{"compound": "ordered Hf0.5Zr0.5O2", "space_group": "Pc", "system": "Si_Hf-Sr_Hf pair, polar orthorhombic phase, Hf and Zr in alternate (001) planes, charge -1, spin 1/2, about C1 symmetry, nucleus: O with 2 Hf at 2.07 to 2.12 Å and 1 Zr at 2.15 Å, 2.56 Å from the atom with the most spin", "method": "r²SCAN on HSE06 geometries", "remark": "this charge is never the stable one; in a test radical the isotropic part was over 25% off the all-electron value", "isotropic ¹⁷O hyperfine coupling a [MHz]": -11.4, "axial ¹⁷O hyperfine coupling b (A∥ = a + 2b) [MHz]": -9.58}
{"compound": "zinc oxide", "system": "Pb_Zn, charge +1, spin 1/2, about C3v symmetry, nucleus: O with 4 Zn at 1.98 to 2.02 Å, 3.16 Å from the atom with the most spin", "method": "DD-PBE0 on HSE06 geometries", "isotropic ¹⁷O hyperfine coupling a [MHz]": -3.21, "axial ¹⁷O hyperfine coupling b (A∥ = a + 2b) [MHz]": -1.80, "quadrupole coupling eQVzz/h of ¹⁷O [MHz]": 0.39, "net spin on the atom (in its Voronoi cell) [electrons]": 0.010}
{"compound": "m-zirconia", "system": "Mn_Zr, charge 0, spin 3/2, about C1 symmetry, nucleus: O with 1 Mn at 1.93 Å and 2 Zr at 2.18 to 2.21 Å, 1.93 Å from the atom with the most spin", "method": "PBEsol on HSE06 geometries", "isotropic ¹⁷O hyperfine coupling a [MHz]": 0.64, "axial ¹⁷O hyperfine coupling b (A∥ = a + 2b) [MHz]": 3.85, "quadrupole coupling eQVzz/h of ¹⁷O [MHz]": -4.90, "net spin on the atom (in its Voronoi cell) [electrons]": 0.043}
{"compound": "HfO2", "space_group": "Pca21", "system": "N on O's site next to Ti on Hf's site, charge 0, spin 1/2, on the O site with 3 Hf at a mean 2.10 Å, about C1 symmetry, nucleus: O with 2 Hf at 2.04 to 2.14 Å and 1 Ti at 2.07 Å, 2.61 Å from the atom with the most spin", "method": "HSE06", "remark": "this charge is never the stable one; the electron may be partly the host's own", "isotropic ¹⁷O hyperfine coupling a [MHz]": -8.86, "axial ¹⁷O hyperfine coupling b (A∥ = a + 2b) [MHz]": -6.19, "quadrupole coupling eQVzz/h of ¹⁷O [MHz]": 1.88, "field-gradient asymmetry η": 0.87, "net spin on the atom (in its Voronoi cell) [electrons]": 0.035, "net s spin on the atom (in its PAW sphere) [electrons]": 0.001}
{"compound": "alpha-alumina", "system": "Tc_Al, charge +2, spin 1, about C1 symmetry, nucleus: O with 1 Tc at 1.87 Å and 3 Al at 1.91 to 2.11 Å, 1.87 Å from the atom with the most spin", "method": "r²SCAN on HSE06 geometries", "remark": "in a test radical the isotropic part was over 25% off the all-electron value", "isotropic ¹⁷O hyperfine coupling a [MHz]": -4.34, "axial ¹⁷O hyperfine coupling b (A∥ = a + 2b) [MHz]": -7.26}
{"compound": "hafnium silicate", "space_group": "I41/amd", "system": "Si_Hf-Si_Hf pair, charge +2, spin 1, about C1 symmetry, nucleus: O with 1 Si at 1.67 Å and 1 Hf at 2.16 Å, 2.84 Å from the atom with the most spin", "method": "HSE06", "isotropic ¹⁷O hyperfine coupling a [MHz]": -28.4, "axial ¹⁷O hyperfine coupling b (A∥ = a + 2b) [MHz]": -62.9, "quadrupole coupling eQVzz/h of ¹⁷O [MHz]": -13.6, "field-gradient asymmetry η": 0.64, "net spin on the atom (in its Voronoi cell) [electrons]": 0.824, "net s spin on the atom (in its PAW sphere) [electrons]": 0.013}
{"compound": "alpha-quartz GeO2", "space_group": "P3121", "system": "F on O's site next to a vacancy of Ge, charge 0, spin 1/2, about C1 symmetry, nucleus: O with 2 Ge at 1.74 to 1.75 Å, 2.88 Å from the atom with the most spin", "method": "DD-PBE0 on HSE06 geometries", "isotropic ¹⁷O hyperfine coupling a [MHz]": -9.39, "axial ¹⁷O hyperfine coupling b (A∥ = a + 2b) [MHz]": -2.30, "quadrupole coupling eQVzz/h of ¹⁷O [MHz]": -7.62, "net spin on the atom (in its Voronoi cell) [electrons]": 0.012}
{"compound": "β-gallium oxide", "space_group": "C2/m", "system": "Fe_Ga-N_O pair, charge +1, spin 5/2, on the Ga site with 6 O at a mean 2.00 Å and the O site with 3 Ga at a mean 1.87 Å, about Cs symmetry, nucleus: O with 2 Ga at 1.83 to 1.95 Å and 1 Fe at 1.94 Å, 1.94 Å from the atom with the most spin, mean of 2 alike", "method": "r²SCAN on HSE06 geometries", "remark": "in a test radical the isotropic part was over 25% off the all-electron value", "isotropic ¹⁷O hyperfine coupling a [MHz]": -16.1, "axial ¹⁷O hyperfine coupling b (A∥ = a + 2b) [MHz]": -2.02}
{"compound": "zircon-type ZrSiO4", "system": "Y_Zr-H_i pair, charge -1, spin 1/2, about C1 symmetry, nucleus: O with 1 Si at 1.61 Å and 2 Zr at 2.18 to 2.20 Å, 2.2 Å from the atom with the most spin", "method": "HSE06", "remark": "this charge is never the stable one", "isotropic ¹⁷O hyperfine coupling a [MHz]": 6.00, "axial ¹⁷O hyperfine coupling b (A∥ = a + 2b) [MHz]": -2.17, "net spin on the atom (in its Voronoi cell) [electrons]": 0.046, "net s spin on the atom (in its PAW sphere) [electrons]": -0.001, "net p spin on the atom (in its PAW sphere) [electrons]": 0.003}
{"compound": "quartz (silica)", "space_group": "P3221", "system": "Al_Si-Li_i pair, charge -1, spin 1/2, about C1 symmetry, nucleus: O with 2 Si at 1.60 to 1.67 Å, 1.67 Å from the atom with the most spin", "method": "DD-PBE0 on HSE06 geometries", "remark": "this charge is never the stable one", "isotropic ¹⁷O hyperfine coupling a [MHz]": -100, "axial ¹⁷O hyperfine coupling b (A∥ = a + 2b) [MHz]": -15.0, "quadrupole coupling eQVzz/h of ¹⁷O [MHz]": -5.03, "net spin on the atom (in its Voronoi cell) [electrons]": 0.113}
{"compound": "diamond (carbon)", "system": "B_C-O_C pair, charge 0, spin 1/2, about Cs symmetry, nucleus: O with 2 C at 1.48 Å and 1 B at 1.58 Å, part of the defect, 2.1 Å from the atom with the most spin", "method": "DD-PBE0 on HSE06 geometries", "isotropic ¹⁷O hyperfine coupling a [MHz]": -169, "axial ¹⁷O hyperfine coupling b (A∥ = a + 2b) [MHz]": -13.3, "quadrupole coupling eQVzz/h of ¹⁷O [MHz]": 11.5, "net spin on the atom (in its Voronoi cell) [electrons]": 0.092}
{"compound": "bixbyite indium oxide", "space_group": "Ia-3", "system": "Ag_In, charge +1, spin 1/2, on the In site with 6 O at a mean 2.18 Å, about Ci symmetry, nucleus: O with 1 Ag at 2.04 Å and 3 In at 2.21 to 2.26 Å, 2.04 Å from the atom with the most spin, mean of 4 alike", "method": "r²SCAN on HSE06 geometries", "remark": "in a test radical the isotropic part was over 25% off the all-electron value", "isotropic ¹⁷O hyperfine coupling a [MHz]": -11.7, "axial ¹⁷O hyperfine coupling b (A∥ = a + 2b) [MHz]": -6.21}
{"compound": "tetragonal strontium titanate", "space_group": "I4/mcm", "system": "vanadium at the Ti position, charge -1, spin 1, about C1 symmetry, nucleus: O with 1 Ti at 1.85 Å, 1 V at 2.02 Å and 3 Sr at 2.64 to 2.76 Å, 2.02 Å from the atom with the most spin", "method": "r²SCAN on HSE06 geometries", "remark": "some of the distortion may be the host's own; in a test radical the isotropic part was over 25% off the all-electron value", "isotropic ¹⁷O hyperfine coupling a [MHz]": 1.39, "axial ¹⁷O hyperfine coupling b (A∥ = a + 2b) [MHz]": 0.26}
{"compound": "hexagonal lanthanum oxide", "space_group": "P-3m1", "system": "Al_La-Ge_La pair, charge 0, spin 1/2, about C1 symmetry, nucleus: O with 5 La at 2.46 to 2.87 Å, 2.96 Å from the atom with the most spin", "method": "r²SCAN on HSE06 geometries", "remark": "this charge is never the stable one; in a test radical the isotropic part was over 25% off the all-electron value", "isotropic ¹⁷O hyperfine coupling a [MHz]": -21.1, "axial ¹⁷O hyperfine coupling b (A∥ = a + 2b) [MHz]": -8.18}
{"compound": "cassiterite (tin dioxide)", "system": "Mo_Sn, charge +1, spin 1/2, about D2h symmetry, nucleus: O with 1 Mo at 1.99 Å and 2 Sn at 2.10 to 2.11 Å, 1.99 Å from the atom with the most spin, mean of 4 alike", "method": "PBEsol on HSE06 geometries", "isotropic ¹⁷O hyperfine coupling a [MHz]": -3.80, "axial ¹⁷O hyperfine coupling b (A∥ = a + 2b) [MHz]": -2.88, "quadrupole coupling eQVzz/h of ¹⁷O [MHz]": 3.51, "net spin on the atom (in its Voronoi cell) [electrons]": 0.025}
{"compound": "magnesium oxide", "system": "F_O-Sc_Mg pair, charge +1, spin 1/2, about C2v symmetry, nucleus: O with 6 Mg at 2.08 to 2.15 Å, 3.63 Å from the atom with the most spin, mean of 4 alike", "method": "PBEsol on HSE06 geometries", "isotropic ¹⁷O hyperfine coupling a [MHz]": -15.8, "axial ¹⁷O hyperfine coupling b (A∥ = a + 2b) [MHz]": -0.23, "quadrupole coupling eQVzz/h of ¹⁷O [MHz]": 0.39, "net spin on the atom (in its Voronoi cell) [electrons]": 0.004}